| formula | case | functional | remark | result |
|---|---|---|---|---|
| zinc-blende Si0.5Ge0.5 | P(Ge)-Ga(Si), ordered alloy, q = 0 | DFT-r2SCAN | such values missed their lab check; one k-point can split like atoms by about 0.3 eV | initial-state Si 2p binding-energy shift from the perfect crystal (mean over 3 atoms 3.0 Å from the defect's centre) 0.47 eV; initial-state Ge 2p binding-energy shift from the perfect crystal (mean over 3 atoms 3.1 Å from the defect's centre) -0.33 eV; initial-state Ge 2p binding-energy shift from the perfect crystal (mean over 5 atoms 4.1 Å from the defect's centre) 0.10 eV; initial-state Ge 2p binding-energy shift from the perfect crystal (mean over 3 atoms 4.9 Å from the defect's centre) 0.09 eV |
| zircon-type HfSiO4 | V(O)-V(O), in the q = +2 charge state | DFT-r2SCAN | such values missed their lab check; the frozen core may make Si's shifts 10 to 20% too large | initial-state Si 2p binding-energy shift from the perfect crystal (one atom 1.1 Å from the defect's centre) 0.81 eV |